First-principles data

crystal  case  method  remark  initial-state Ga 1s core-level binding energy shift relative to the Ga average in the defect-free film [eV]  ΔE$_B$(Ga 1s, initial state) with respect to the same site in the defect-free cell [eV]
amorphous InGaZnO4  Ga atom (bonded to 4 O; 3.84 Å from the defect) at an O vacancy (charge +2; the missing O was bonded to 2 In, 1 Ga and 1 Zn; nearest metals Ga at 2.1 Å, In at 2.4 Å, Zn at 2.6 Å, In at 2.8 Å and Zn at 3.2 Å)  DFT (r2SCAN)  not checked against measurements; a learned potential made the glass; includes a lasting rearrangement of the glass; without the cell's charged background, about 0.2 eV higher per unit of positive charge; with the core hole its sign may differ  0.19  0.25
a-InGaO (In:Ga = 1:5)  Ga atom (bonded to 5 O; 3.05 Å from the defect) at interstitial H (charge -1; as a hydroxyl; nearest metals Ga at 2.5 Å, In at 2.6 Å, Ga at 2.7 Å, Ga at 3.0 Å and Ga at 3.1 Å)  DFT (r2SCAN)  not checked against measurements; a learned potential made the glass; metals trap two of the electrons, and in HSE06 such forms are almost never as stable as charge +1; without the cell's charged background, about 0.2 eV higher per unit of positive charge; with the core hole its sign may differ  0.13  0.11
a-InGaZnO (In:Ga:Zn = 3:2:1)  Ga atom (bonded to 4 O; 3.20 Å from the defect) at an O vacancy holding two H (charge +2; as one H on metal and a hydroxyl; the missing O was bonded to 2 In and 1 Zn; nearest metals In at 1.9 Å, Zn at 2.3 Å, In at 2.6 Å, Ga at 2.9 Å and Ga at 3.3 Å)  DFT (r2SCAN)  not checked against measurements; a learned potential made the glass; without the cell's charged background, about 0.2 eV higher per unit of positive charge; with the core hole its sign may differ  -0.28  0.38
amorphous In-Ga-Zn oxide (In:Ga:Zn = 1:2:1)  Ga atom (bonded to 4 O; 3.91 Å from the defect) at interstitial H (charge -1; as H on metal; nearest metals Zn at 1.6 Å, Ga at 1.8 Å, In at 3.1 Å, Ga at 3.2 Å and Ga at 3.2 Å)  DFT (r2SCAN)  not checked against measurements; a learned potential made the glass; usually not the lowest form at this charge; without the cell's charged background, about 0.2 eV higher per unit of positive charge; with the core hole its sign may differ  -0.07  0.06